Crystal & Space group & System & Method & Result \\
\hline
Gd$_{16}$Si$_{7}$O$_{36}$(AsO$_{4}$) & P1 & - & hybrid DFT (HSE06) & calculated E$_{g}$ 2.30 eV \\
Sm$_{5}$Pt$_{2}$In & I4/mcm & - & DFT (r2SCAN) & E$_{f}$ -0.88 eV atom⁻¹ \\
Li$_{3}$Mn$_{3}$O$_{8}$ & R$\bar{3}$m & - & DFT (r2SCAN) & E$_{f}$ -2.04 eV atom⁻¹ \\
KHf$_{2}$N$_{3}$(101) surface & I4/mmm & - & DFT (PBEsol) & specific surface energy 1.25 J/m^2 \\
Mg4CdTe5 & I-4 & Ag on Cd's site & the study of a defect (r²SCAN+rVV10, against HSE06's band edges, with one trapped carrier's self-interaction removed) & mid-gap defect formation energy in the most favourable chemical-potential limit 0.30 eV \\
Fe$_{3}$Co$_{8}$Ni$_{12}$B$_{6}$ & Fm$\bar{3}$m & - & DFT (r2SCAN) & largest local moment 3.19 Bohr magnetons; J$_{s}$ 0.96 T; modulus of the electron spin polarization P(E$_{F}$) 44 %; energy advantage of parallel spin alignment over the best alternative arrangement 66 meV per magnetic atom \\
BeHgSi2As4 & I-4 & - & r²SCAN+rVV10 & ρ$_{calc}$ 5.55 g/cc; E$_{compound}$ − E$_{competing}$ phases 55 meV/atom; energy of cohesion 3.45 eV atom⁻¹ \\
HfPt$_{3}$Ag$_{2}$ & P4mm & - & DFT (r2SCAN) & ρ$_{calc}$ 16.45 g/cc; E$_{compound}$ − E$_{competing}$ phases 105 meV/atom; energy of cohesion 5.52 eV atom⁻¹; DOS at the Fermi level 0.13 per eV per atom \\